Calculated properties

Compound, Space group, Method, Remark, Result
Cd2RhNpO8, Cmmm, r²SCAN, -, m_e* (DOS) 29 m0; electron effective density of states (Nc) at 300 K 3.9e+21 cm⁻³; energy separation to the next conduction band of the same spin 0.00 eV; effective mass of holes 1.7 m0; valence band DOS mass 2.7 m0; effective density of states at the valence band edge at 300 K 1.1e+20 cm⁻³
Rb₂PdF₅, P4/mmm, r²SCAN, -, E_form -2.35 eV/atom
Ca₃NBr₃, P2₁/m, r2SCAN+rVV10, -, electron effective mass m_e* along the b direction 0.51 m0; electron effective mass along a 0.60 m0; electron effective mass perpendicular to the ab plane 1.8 m0
MnCr₂TaO₈, Cmmm, HSE06, -, largest sphere-integrated Mn moment magnitude 2.57 μB; largest sphere-integrated Cr moment magnitude 2.16 μB; largest sphere-integrated O moment magnitude 0.37 μB
LiInSnSe4, I-4, r2SCAN+SOC, -, valence-band Δ_SO 0.36 eV; hole-band spin splitting 19 meV; valence-band spin-splitting coefficient α 0.25 eV Å; conduction band spin-splitting energy 0.00 meV; linear spin-splitting coefficient of the conduction band 0.07 eV Å
Ca6EuO(PO4)4, R-3m, r²SCAN, -, convex hull distance ΔE_hull 5 meV/atom; cohesion energy 5.87 eV/atom; volumetric mass density 3.66 g/cm3
K4CdNp3O12, Im-3m, r²SCAN, -, minimum neptunium–oxygen bond distance d_min 1.94 Å; minimum cadmium–oxygen bond distance d_min 2.31 Å; minimum potassium–oxygen bond distance d_min 3.01 Å
Sr₂Ca₂Zn₃Si₅, P-6m2, r²SCAN, "metallic, and in good metals electrons carry most of the heat", ratio of bulk modulus to shear modulus 1.38; compressional wave velocity 5.54 km/s; transverse speed of sound 3.37 km/s; v_m 3.72 km/s; T_Debye 394 K; minimum lattice thermal conductivity 0.86 W m⁻¹ K⁻¹